Crystal	Symmetry	System	Method	Result
rhombohedral Mg2VIn3S8	No. 166	neutral vanadium self-interstitial, 28 atoms per supercell	PBEsol+DMFT	max. long-lived d moment (PM state) 2.848 μ_B; largest instantaneous d-electron local moment 3.011 μ_B
cubic MgFeIr2	No. 225	-	PBEsol+DMFT	max. long-lived d moment (PM state) 2.827 μ_B; largest instantaneous d-electron local moment 2.997 μ_B
1T-NbS2	-	-	PBEsol+DMFT	max. long-lived d moment (PM state) 0.163 μ_B; largest instantaneous d-electron local moment 1.674 μ_B; QP mass enhancement 1.121
tetragonal CrMn2Al	No. 123	(110) facet, film thickness 6.0 Å	PBEsol+DMFT	max. long-lived d moment (PM state) 1.709 μ_B; largest instantaneous d-electron local moment 2.604 μ_B; QP mass enhancement 2.790
LaRhAsO	P4/nmm	Sb substituting for As, 1 in 8	PBEsol+DMFT	max. long-lived d moment (PM state) 0.147 μ_B; largest instantaneous d-electron local moment 1.215 μ_B
tetragonal Mn2FeCo	No. 139	Zn substituting for Mn (ZnMn), 1 in every 16 substituted	PBEsol+DMFT	max. long-lived d moment (PM state) 1.297 μ_B; largest instantaneous d-electron local moment 2.388 μ_B
Li2AgMnCl6	P1	Se substituting for Cl (site 5 of 6), 5.56% Se	PBEsol+DMFT	max. long-lived d moment (PM state) 4.630 μ_B; largest instantaneous d-electron local moment 4.672 μ_B
orthorhombic FePd5	No. 65	(010) facet, film thickness 17.2 Å	PBEsol+DMFT	max. long-lived d moment (PM state) 3.044 μ_B; largest instantaneous d-electron local moment 3.145 μ_B